Calculated properties

Task: estimate the DFT-PBEsol result for the Sr-Pb-Bi compound SrPb₂Bi [#123].
Answer: minimum optical phonon frequency ω_min at the Γ point (imaginary modes negative) 39.02 cm⁻¹

Task: estimate the r²SCAN+D3(BJ) result for AgHS [#39] (+1.5% biaxial strain in the (100) plane, other dimensions held) (remark: doubtful: it relaxed to a cell whose proportions differ from the given one's by over 8%).
Answer: E_strained − E_unstrained 1.270 meV/atom and direction-averaged in-plane stress σip (positive for tension) 0.723 GPa

Q: What does DFT-PBEsol give for the Sc-Ag-Ga compound ScAgGa [#187] (+1.5% uniaxial strain along [1-100]) (remark: without LO-TO splitting)?
A: The highest phonon wavenumber at q = 0 (without LO–TO splitting) is 214 cm⁻¹.

Q: What does HSE03+SOC give for HfTi2S6 [P-31m]?
A: The theoretical lowest direct bandgap is 1.378 eV.

Q: What does DFT-r2SCAN give for the Y-Cd-Cu compound YCdCu [#107] (on the lattice of YAgCu)?
A: The DOS within ~0.2 eV of EF is 0.512 states/eV per atom, the average vF is 4.440 10⁵ m/s, the isotropically averaged Drude plasma energy is 4.212 eV, the ωp (basal plane) is 4.290 eV, the ħω_p,c is 4.051 eV and the ⟨ρλ⟩ (orientational average) is 15.53 10⁻¹⁶ Ω m².

Q: What does DFT-PBEsol give for titanium vanadium palladium silicide (TiVPd₂Si₄) [#123]?
A: The volume per atom is 13.4 Å3/atom.

Measurements on unstrained Ga2S3 (γ, F-43m) find a static permittivity of 7.5 (298 K, infrared reflectivity).
Task: estimate the DFT-r2SCAN result for hexagonal Ga2S3 [P61] (-2% biaxial strain in the (0001) plane).
Answer: static εr 9.4

Task: estimate the DFT (LDA) result for B₄PAsSb₂ [#25] (remark: doubtful: it includes the strain energy of another functional's geometry).
Answer: formation energy 0.16 eV atom⁻¹